Q: What does detailed balance with unit sticking on rev-vdW-DF2 give for HN(CH3)2/NiAl(100) (Al-terminated) (remark: this method missed its lab check on binding energies)?
A: The log10 of the desorption rate constant in s⁻¹ at 200 °C is 3.0, the log10 of the desorption rate constant in s⁻¹ at 300 °C is 5.4 and the log10 of the desorption rate constant in s⁻¹ at 400 °C is 7.1.

Q: What does detailed balance with unit sticking on r2SCAN+rVV10//rev-vdW-DF2 give for Al(Me-amd)I2 adsorbed on Al/Cu-terminated η2-CuAl(001) (axes b < c < a) (Me-amd: N,N'-dimethylacetamidinate) (remark: the same calculation in rev-vdW-DF2 missed its lab check on binding energies)?
A: The log10 of the desorption rate constant in s⁻¹ at 200 °C is -7.2, the log10 of the desorption rate constant in s⁻¹ at 300 °C is -2.2 and the log10 of the desorption rate constant in s⁻¹ at 400 °C is 1.3.

Q: What does detailed balance with unit sticking on rev-vdW-DF2 give for the O2/Rh(100) adsorption system (remark: this method missed its lab check on binding energies)?
A: The log10 of the desorption rate constant in s⁻¹ at 200 °C is -3.6, the log10 of the desorption rate constant in s⁻¹ at 300 °C is -0.2 and the log10 of the desorption rate constant in s⁻¹ at 400 °C is 2.2.

Q: What does detailed balance with unit sticking on rev-vdW-DF2 give for Al(acac)I2 adsorbed on Al/Cu-terminated θ-CuAl2(101) (acac: acetylacetonate) (remark: this method missed its lab check on binding energies; some starts fell apart, so it may be short-lived)?
A: The log10 of the desorption rate constant in s⁻¹ at 200 °C is 7.9, the log10 of the desorption rate constant in s⁻¹ at 300 °C is 10.0 and the log10 of the desorption rate constant in s⁻¹ at 400 °C is 11.4.

Q: What does detailed balance with unit sticking on r2SCAN+rVV10//rev-vdW-DF2 give for AlCl2I at Al-terminated ZrAl3(110) (D0₂₃ phase) (remark: the same calculation in rev-vdW-DF2 missed its lab check on binding energies)?
A: The log10 of the desorption rate constant in s⁻¹ at 200 °C is -8.2, the log10 of the desorption rate constant in s⁻¹ at 300 °C is -3.8 and the log10 of the desorption rate constant in s⁻¹ at 400 °C is -0.8.

Task: estimate the detailed balance with unit sticking on rev-vdW-DF2 result for Co(CO)3(NO) adsorbed on CoSi2(110) exposing both Co and Si atoms (remark: this method missed its lab check on binding energies; a bond is so stretched that an adsorbate may be little more than its pieces; a ligand is bound by another atom than usual).
Answer: log10 of the desorption rate constant in s⁻¹ at 200 °C -6.1, log10 of the desorption rate constant in s⁻¹ at 300 °C -1.7 and log10 of the desorption rate constant in s⁻¹ at 400 °C 1.3

Task: estimate the detailed balance with unit sticking on r2SCAN+rVV10//rev-vdW-DF2 result for H2O adsorbed on RuAl(110) exposing both Al and Ru atoms (remark: the same calculation in rev-vdW-DF2 missed its lab check on binding energies; the slab's lower magnetic state isn't used).
Answer: log10 of the desorption rate constant in s⁻¹ at 200 °C 8.5, log10 of the desorption rate constant in s⁻¹ at 300 °C 9.5 and log10 of the desorption rate constant in s⁻¹ at 400 °C 10.2

Q: What does detailed balance with unit sticking on RPBE//rev-vdW-DF2 give for CO adsorbed on Si-terminated HfSi(210) (axes b < c < a) (remark: the same calculation in rev-vdW-DF2 missed its lab check on binding energies)?
A: The log10 of the desorption rate constant in s⁻¹ at 200 °C is 8.1, the log10 of the desorption rate constant in s⁻¹ at 300 °C is 9.6 and the log10 of the desorption rate constant in s⁻¹ at 400 °C is 10.5.